DFT results

[r2SCAN] RbBe2F5 in C2: maximum polar-mode LO frequency ωLO = 1050 cm-1